First-principles data

RPBE predicts that a lone Ag adatom on stepped Zr(0001) at the B step (triangular microfacet) (remark: the program warned about an electronic state; the slab's magnetism may be an artefact) has an E(step foot) − E(terrace) of -0.205 eV.
RPBE predicts that a lone Bi adatom on stepped Pd(111) at the B step (triangular microfacet) (remark: the slab's magnetism may be an artefact) has an E(step foot) − E(terrace) of -0.698 eV.
r²SCAN+rVV10 gives a single niobium adatom at an A-type step, with its square microfacet, on Re(0001) an E(step foot) − E(terrace) of -1.128 eV.
RPBE predicts that a single Rh adatom at a B step (with a triangular microfacet) of Ag(111) (remark: the adatom is metastable, as it's lower once it enters or rearranges the surface) has an E(step foot) − E(terrace) of -0.745 eV.
r²SCAN+rVV10 predicts that an isolated Zn adatom at a close-packed step edge of Ta(110) (remark: the program warned about an electronic state; the slab's magnetism may be an artefact) has an E(step foot) − E(terrace) of -0.500 eV.
r²SCAN+rVV10 gives a single iridium adatom at an A-type step, with its square microfacet, on Au(111) (remark: the adatom is metastable, as it's lower once it enters or rearranges the surface) an E(step foot) − E(terrace) of -1.347 eV.
DFT-PBEsol gives an isolated Fe adatom at a close-packed step edge of W(110) an E(step foot) − E(terrace) of -0.408 eV.
DFT-PBEsol predicts that a lone Pd adatom on stepped Pt(111) at the B step (triangular microfacet) has an E(step foot) − E(terrace) of -0.716 eV.
RPBE predicts that a single cobalt adatom at an A-type step, with its square microfacet, on Mg(0001) (remark: the adatom is metastable, as it's lower once it enters or rearranges the surface) has an E(step foot) − E(terrace) of -0.824 eV.
RPBE predicts that a lone Ag adatom on stepped Zn(0001) at the B step (triangular microfacet) has an E(step foot) − E(terrace) of -0.653 eV.
DFT-PBEsol predicts that a single Ta adatom at a close-packed step of V(110) (remark: the adatom is metastable, as it's lower once it enters or rearranges the surface) has an E(step foot) − E(terrace) of -1.293 eV.
RPBE gives an isolated Cu adatom at a close-packed step edge of Nb(110) (remark: the slab's magnetism may be an artefact) an E(step foot) − E(terrace) of -0.372 eV.
DFT-PBEsol predicts that a lone Fe adatom on stepped Ru(0001) at the B step (triangular microfacet) has an E(step foot) − E(terrace) of -0.650 eV.
DFT-PBEsol gives a lone Ta adatom on stepped Os(0001) at the B step (triangular microfacet) an E(step foot) − E(terrace) of -0.937 eV.